According to r2SCAN+rVV10, Ba2La4Sb3O2 [I4/mmm] has a La NQCC (absolute value) of 57.5 MHz, a frequency of the uppermost La NQR line of 12.2 MHz, an EFG V_zz (O) of 0.48 ×10²¹ V/m², an electric field gradient asymmetry η at the oxygen nucleus of 0.00, an O NQCC (absolute value) of 0.298 MHz and a frequency of the uppermost O NQR line of 0.089 MHz.
At the r2SCAN level, SrCaPd2P2 [P-3m1] shows a Ca NQCC (absolute value) of 0.765 MHz, a frequency of the uppermost Ca NQR line of 0.164 MHz, an EFG V_zz (P) of -3.96 ×10²¹ V/m² and an electric field gradient asymmetry η at the phosphorus nucleus of 0.00.
At the r2SCAN level, Ce2CoNi2 [C2/m] shows a Ni NQCC (absolute value) of 52.3 MHz and a frequency of the uppermost Ni NQR line of 26.2 MHz.
At the r2SCAN level, Ba4HfTi3O12 [I4mm] shows a Hf NQCC (absolute value) of 410 MHz and a frequency of the uppermost Hf NQR line of 87.8 MHz.
According to r2SCAN+U, Li6NiCo(CO3)2(PO4)2 [Pm] has a Co NQCC (absolute value) of 96.7 MHz and a frequency of the uppermost Co NQR line of 20.1 MHz.
According to r2SCAN+rVV10, C9H6FNO3S [P-1] has a S NQCC (absolute value) of 17.4 MHz, a frequency of the uppermost S NQR line of 8.84 MHz, an EFG V_zz (F) of 23.1 ×10²¹ V/m² and an electric field gradient asymmetry η at the fluorine nucleus of 0.13.
According to r2SCAN+rVV10, Bi2CrSe4Cl [C2/m] has a Cr NQCC (absolute value) of 5.81 MHz, a frequency of the uppermost Cr NQR line of 3.13 MHz, an EFG V_zz (Cl) of -7.45 ×10²¹ V/m², an electric field gradient asymmetry η at the chlorine nucleus of 0.59, a Cl NQCC (absolute value) of 14.7 MHz and a frequency of the uppermost Cl NQR line of 7.77 MHz.
At the r2SCAN level, Sc2MgPd2Zn2 [C2/m] shows a Mg NQCC (absolute value) of 14.1 MHz, a frequency of the uppermost Mg NQR line of 4.17 MHz, an EFG V_zz (Pd) of 7.72 ×10²¹ V/m², an electric field gradient asymmetry η at the palladium nucleus of 0.46, a Pd NQCC (absolute value) of 123 MHz and a frequency of the uppermost Pd NQR line of 35.6 MHz.
According to r2SCAN+rVV10, K2GeI2Cl2 [I4/mmm] has a Ge NQCC (absolute value) of 19.7 MHz, a frequency of the uppermost Ge NQR line of 3.29 MHz, an EFG V_zz (I) of 22.4 ×10²¹ V/m², an electric field gradient asymmetry η at the iodine nucleus of 0.00, an I NQCC (absolute value) of 372 MHz and a frequency of the uppermost I NQR line of 112 MHz.
At the r2SCAN level, YFe2Al2C [P4/mmm] shows an Al NQCC (absolute value) of 3.17 MHz, a frequency of the uppermost Al NQR line of 0.951 MHz, an EFG V_zz (C) of 2.46 ×10²¹ V/m² and an electric field gradient asymmetry η at the carbon nucleus of 0.08.
According to r2SCAN, Sr2BiCmO6 [P21/c] has a Bi NQCC (absolute value) of 40.3 MHz and a frequency of the uppermost Bi NQR line of 6.39 MHz.
At the r2SCAN+rVV10 level, C8H5BF3IO4 [P-1] shows an I NQCC (absolute value) of 2430 MHz and a frequency of the uppermost I NQR line of 659 MHz.